Calculations on YAu$_{2}$ (space group I4/mmm) with DFT (PBEsol) yield a V/N of 20.2 A^3/atom. Calculations on LaRh$_{3}$B (space group Pm$\bar{3}$m) (+2.25% uniaxial strain along [001]) with MACE-MPA-0 (machine-learned potential) (remark: without LO-TO splitting) yield a highest phonon wavenumber at q = 0 (without LO–TO splitting) of 430 cm-1. With r2SCAN meta-GGA, we obtain for Ir3Co7 (space group P3m1) (at 5 GPa) an average DOS within approximately ±0.2 eV of the Fermi level of 0.860 states/eV per atom, a spin polarization ratio near the Fermi energy of -37.91 % and a highest spin moment of any atom of 2.000 μ_B. Calculations on ZrGeO$_{4}$ (space group Pmma) with SevenNet-0 (machine-learned potential) yield a lowest q = 0 optical phonon frequency ν$_{opt}$ (minus sign if imaginary) of -36.72 cm-1. Calculations on IrCu6Al (space group R-3m) (-3% biaxial strain in the (0001) plane, other dimensions held) with r2SCAN meta-GGA yield a mean distance to the closest neighbouring atom of 2.423 Å, a d$_{min}$(Ir–first shell) of 2.474 Å and a longest Ir bond length in the first coordination shell of 2.828 Å. With DFT (PBEsol), we obtain for La$_{2}$BiAlO$_{6}$ (space group Fm$\bar{3}$m) an electron band mass of 0.71 m_0. With DFT (PBE), we obtain for Cu$_{2}$ScGaO$_{4}$ (space group P$\bar{3}$m1) an electron band mass of 0.47 m_0. With r2SCAN+rVV10, we obtain for HfZrS4 (space group P-3m1) (+1.5% biaxial strain in the (0001) plane) an E(ε) − E(0) of 5.147 meV per atom and a half-trace of the in-plane stress tensor (compression negative) of 2.476 GPa.